Simulation summary

With LDA on r2SCAN+rVV10 geometries, we obtain for a substrate-free HfO2 film 4 cation layers thick, cut parallel to the (100) plane of the cubic Fm-3m crystal (before adsorption) (remark: not checked against measurements) an E(parent bulk) − E(monoclinic P21/c bulk) of 166.0 meV per cation.

Calculations on a free-standing (010) film of 6 cation layers cut from non-polar orthorhombic (Pbcn) Hf0.5Zr0.5O2 (indexed on a 4.9 × 5.7 × 5.2 Å cell, Hf and Zr in alternate planes, with 2 H2O taken up on each face per 26 Å² cell) with HSE06 on r2SCAN+rVV10 geometries (remark: not checked against measurements) yield an E(parent bulk) − E(monoclinic P21/c bulk) of 84.1 meV per cation.

Calculations on a vacuum-separated ZrO2 (110) slab containing 6 cation planes and constructed from the tetragonal structure (space group P42/nmc) (3.6 × 3.6 × 5.2 Å cell setting, 2×1 lateral supercell, adsorbate-free, no symmetry breaking allowed) with one-shot HSE06 on r2SCAN+rVV10 orbitals and geometries (remark: not checked against measurements) yield an E(parent bulk) − E(monoclinic P21/c bulk) of 96.6 meV per cation.